{"compound": "intermetallic NbIr5Sn2", "space_group": "I4/mmm", "system": "(001)-oriented surface, slab: large", "method": "r²SCAN", "H adsorption energy (r2SCAN) [eV]": -0.29}
{"compound": "Cu6MnHfSb6F42", "space_group": "R-3", "method": "r2SCANh", "theoretical density [g/cm3]": 4.32, "energy above the convex hull of competing phases [meV per atom]": 89}
{"compound": "CdGeAs2N4", "space_group": "P21", "method": "HSE", "theoretical E_g (direct) [eV]": 2.98, "theoretical band gap including spin-orbit coupling [eV]": 2.98}
{"compound": "LiTcP (lithium technetium phosphide)", "space_group": "P4/nmm", "method": "r²SCAN", "area-averaged γ of the equilibrium crystal shape (ECS) [J/m^2]": 0.89, "percentage of total facet area from the dominant form in the equilibrium morphology [%]": 55, "flatness of the equilibrium crystal shape": 2.74, "elongation of the equilibrium crystal shape": 1, "Wulff shape sphericity Ψ": 0.78, "energy of formation for a particle 5 nanometres in size [eV atom⁻¹]": -0.486}